DFT results

r2SCAN gives Zr5Zn4 in I4/mmm a spin polarisation of the current, negative for the minority spin of 0.00 %, a lowest plasma frequency of any direction of 1.47 eV, a highest plasma frequency of any direction of 2.76 eV, a resistivity times mean free path of 29.4 10⁻¹⁶ Ω m², a resistivity times mean free path, along the best axis of 23.4 10⁻¹⁶ Ω m² and a resistivity times mean free path, along the worst axis of 60.2 10⁻¹⁶ Ω m².
r2SCAN gives Cu12Al3Si4 in I-43d a spin polarisation of the current, negative for the minority spin of 0.00 %, a lowest plasma frequency of any direction of 3.35 eV, a highest plasma frequency of any direction of 3.35 eV, a resistivity times mean free path of 19.0 10⁻¹⁶ Ω m², a resistivity times mean free path, along the best axis of 19.0 10⁻¹⁶ Ω m² and a resistivity times mean free path, along the worst axis of 19.0 10⁻¹⁶ Ω m².
r2SCAN predicts that Ti6In2N in I4/mmm has a spin polarisation of the current, negative for the minority spin of -20 %, a lowest plasma frequency of any direction of 2.13 eV, a highest plasma frequency of any direction of 2.17 eV, a resistivity times mean free path of 26.9 10⁻¹⁶ Ω m², a resistivity times mean free path, along the best axis of 25.8 10⁻¹⁶ Ω m² and a resistivity times mean free path, along the worst axis of 29.5 10⁻¹⁶ Ω m².
r2SCAN gives Sb2Te2I in I4/mmm a spin polarisation of the current, negative for the minority spin of 0.00 %, a lowest plasma frequency of any direction of 0.81 eV, a highest plasma frequency of any direction of 6.81 eV, a resistivity times mean free path of 20.3 10⁻¹⁶ Ω m², a resistivity times mean free path, along the best axis of 13.7 10⁻¹⁶ Ω m² and a resistivity times mean free path, along the worst axis of 448.5 10⁻¹⁶ Ω m².
r2SCAN gives NbW3 in Immm a spin polarisation of the current, negative for the minority spin of 0.00 %, a lowest plasma frequency of any direction of 6.53 eV, a highest plasma frequency of any direction of 6.90 eV, a resistivity times mean free path of 10.4 10⁻¹⁶ Ω m², a resistivity times mean free path, along the best axis of 10.0 10⁻¹⁶ Ω m² and a resistivity times mean free path, along the worst axis of 11.2 10⁻¹⁶ Ω m².
r2SCAN gives BaAcH4 in P4/mmm a spin polarisation of the current, negative for the minority spin of 11 %, a lowest plasma frequency of any direction of 3.31 eV, a highest plasma frequency of any direction of 3.37 eV, a resistivity times mean free path of 23.3 10⁻¹⁶ Ω m², a resistivity times mean free path, along the best axis of 22.8 10⁻¹⁶ Ω m² and a resistivity times mean free path, along the worst axis of 24.4 10⁻¹⁶ Ω m².
r2SCAN gives Ti6Ni16Si7 G-phase a spin polarisation of the current, negative for the minority spin of 0.00 %, a lowest plasma frequency of any direction of 1.87 eV, a highest plasma frequency of any direction of 1.87 eV, a resistivity times mean free path of 26.0 10⁻¹⁶ Ω m², a resistivity times mean free path, along the best axis of 26.0 10⁻¹⁶ Ω m² and a resistivity times mean free path, along the worst axis of 26.0 10⁻¹⁶ Ω m².
r²SCAN+D4 gives Bi3Se4 in R-3m a spin polarisation of the current, negative for the minority spin of 0.00 %, a root-mean-square Fermi velocity of 5.23 10⁵ m/s, a plasma frequency along a of 3.51 eV, a plasma frequency along b of 3.51 eV, a plasma frequency along c of 1.64 eV and a lowest plasma frequency of any direction of 1.64 eV.
r²SCAN+rVV10 gives Sn2Sb in R-3m a spin polarisation of the current, negative for the minority spin of 0.00 %, a root-mean-square Fermi velocity of 5.09 10⁵ m/s, a lowest plasma frequency of any direction of 1.27 eV, a resistivity times mean free path of 139.0 10⁻¹⁶ Ω m², a resistivity times mean free path, along the best axis of 132.3 10⁻¹⁶ Ω m² and a resistivity times mean free path, along the worst axis of 154.4 10⁻¹⁶ Ω m².
r2SCAN predicts that Sc2SbSe in Pmmn has a spin polarisation of the current, negative for the minority spin of 0.00 %, a lowest plasma frequency of any direction of 2.79 eV, a highest plasma frequency of any direction of 3.97 eV, a resistivity times mean free path of 21.8 10⁻¹⁶ Ω m², a resistivity times mean free path, along the best axis of 14.7 10⁻¹⁶ Ω m² and a resistivity times mean free path, along the worst axis of 30.5 10⁻¹⁶ Ω m².
r2SCAN gives Ti4Mo3 in R-3 a spin polarisation of the current, negative for the minority spin of 0.00 %, a lowest plasma frequency of any direction of 2.63 eV, a highest plasma frequency of any direction of 3.28 eV, a resistivity times mean free path of 13.6 10⁻¹⁶ Ω m², a resistivity times mean free path, along the best axis of 12.5 10⁻¹⁶ Ω m² and a resistivity times mean free path, along the worst axis of 16.5 10⁻¹⁶ Ω m².
r2SCAN predicts that Au5CdSi in Cmcm has a spin polarisation of the current, negative for the minority spin of 0.00 %, a lowest plasma frequency of any direction of 4.88 eV, a highest plasma frequency of any direction of 5.56 eV, a resistivity times mean free path of 16.2 10⁻¹⁶ Ω m², a resistivity times mean free path, along the best axis of 12.9 10⁻¹⁶ Ω m² and a resistivity times mean free path, along the worst axis of 19.2 10⁻¹⁶ Ω m².
r2SCAN predicts that Ir2Si in Fm-3m has a spin polarisation of the current, negative for the minority spin of 0.00 %, a lowest plasma frequency of any direction of 9.12 eV, a highest plasma frequency of any direction of 9.12 eV, a resistivity times mean free path of 5.2 10⁻¹⁶ Ω m², a resistivity times mean free path, along the best axis of 5.2 10⁻¹⁶ Ω m² and a resistivity times mean free path, along the worst axis of 5.2 10⁻¹⁶ Ω m².
r2SCAN gives Sc2PdGa8 in P4/mmm a spin polarisation of the current, negative for the minority spin of 0.00 %, a lowest plasma frequency of any direction of 3.81 eV, a highest plasma frequency of any direction of 6.01 eV, a resistivity times mean free path of 13.4 10⁻¹⁶ Ω m², a resistivity times mean free path, along the best axis of 11.1 10⁻¹⁶ Ω m² and a resistivity times mean free path, along the worst axis of 23.3 10⁻¹⁶ Ω m².
r2SCAN gives KNbO2F in P4/mmm a spin polarisation of the current, negative for the minority spin of 0.00 %, a lowest plasma frequency of any direction of 0.13 eV, a highest plasma frequency of any direction of 4.46 eV, a resistivity times mean free path of 25.9 10⁻¹⁶ Ω m², a resistivity times mean free path, along the best axis of 17.3 10⁻¹⁶ Ω m² and a root-mean-square Fermi velocity of 6.83 10⁵ m/s.
r2SCAN gives Sn2AsTe in R-3m a spin polarisation of the current, negative for the minority spin of 0.00 %, a lowest plasma frequency of any direction of 5.75 eV, a highest plasma frequency of any direction of 6.52 eV, a resistivity times mean free path of 11.3 10⁻¹⁶ Ω m², a resistivity times mean free path, along the best axis of 10.6 10⁻¹⁶ Ω m² and a resistivity times mean free path, along the worst axis of 13.2 10⁻¹⁶ Ω m².
r²SCAN+rVV10 predicts that BiSb2As in R3m has a spin polarisation of the current, negative for the minority spin of 0.00 %, a root-mean-square Fermi velocity of 5.91 10⁵ m/s, a lowest plasma frequency of any direction of 1.64 eV, a resistivity times mean free path of 105.4 10⁻¹⁶ Ω m², a resistivity times mean free path, along the best axis of 103.9 10⁻¹⁶ Ω m² and a resistivity times mean free path, along the worst axis of 106.1 10⁻¹⁶ Ω m².
r2SCAN gives Pd5Si3 in Amm2 a spin polarisation of the current, negative for the minority spin of 0.00 %, a lowest plasma frequency of any direction of 3.76 eV, a highest plasma frequency of any direction of 5.61 eV, a resistivity times mean free path of 20.7 10⁻¹⁶ Ω m², a resistivity times mean free path, along the best axis of 14.1 10⁻¹⁶ Ω m² and a resistivity times mean free path, along the worst axis of 27.9 10⁻¹⁶ Ω m².
r2SCAN gives Mg2SbN in P2/m a spin polarisation of the current, negative for the minority spin of 0.00 %, a highest plasma frequency of any direction of 7.58 eV, a resistivity times mean free path of 20.9 10⁻¹⁶ Ω m², a resistivity times mean free path, along the best axis of 13.7 10⁻¹⁶ Ω m², a root-mean-square Fermi velocity of 14.38 10⁵ m/s and a plasma frequency along a of 7.58 eV.
r2SCAN predicts that RhGe2 in Fm-3m has a spin polarisation of the current, negative for the minority spin of 0.00 %, a lowest plasma frequency of any direction of 6.33 eV, a highest plasma frequency of any direction of 6.33 eV, a resistivity times mean free path of 10.6 10⁻¹⁶ Ω m², a resistivity times mean free path, along the best axis of 10.6 10⁻¹⁶ Ω m² and a resistivity times mean free path, along the worst axis of 10.6 10⁻¹⁶ Ω m².
r2SCAN gives NbO-type tungsten mononitride a spin polarisation of the current, negative for the minority spin of 0.00 %, a lowest plasma frequency of any direction of 5.46 eV, a highest plasma frequency of any direction of 5.46 eV, a resistivity times mean free path of 12.0 10⁻¹⁶ Ω m², a resistivity times mean free path, along the best axis of 12.0 10⁻¹⁶ Ω m² and a resistivity times mean free path, along the worst axis of 12.0 10⁻¹⁶ Ω m².
r²SCAN+rVV10 predicts that CrO2 (chromium(IV) oxide) in I4/m has a spin polarisation of the current, negative for the minority spin of 100 %, a root-mean-square Fermi velocity of 1.46 10⁵ m/s, a lowest plasma frequency of any direction of 1.08 eV, a resistivity times mean free path of 48.6 10⁻¹⁶ Ω m², a resistivity times mean free path, along the best axis of 32.3 10⁻¹⁶ Ω m² and a resistivity times mean free path, along the worst axis of 64.9 10⁻¹⁶ Ω m².
r2SCAN gives BaSrBiZnO6 in F-43m a spin polarisation of the current, negative for the minority spin of -50 %, a lowest plasma frequency of any direction of 2.56 eV, a highest plasma frequency of any direction of 2.56 eV, a resistivity times mean free path of 20.2 10⁻¹⁶ Ω m², a resistivity times mean free path, along the best axis of 20.2 10⁻¹⁶ Ω m² and a resistivity times mean free path, along the worst axis of 20.2 10⁻¹⁶ Ω m².
r2SCAN gives V3C2P in P63/mmc a spin polarisation of the current, negative for the minority spin of 0.00 %, a lowest plasma frequency of any direction of 4.33 eV, a highest plasma frequency of any direction of 4.75 eV, a resistivity times mean free path of 9.1 10⁻¹⁶ Ω m², a resistivity times mean free path, along the best axis of 8.6 10⁻¹⁶ Ω m² and a resistivity times mean free path, along the worst axis of 9.4 10⁻¹⁶ Ω m².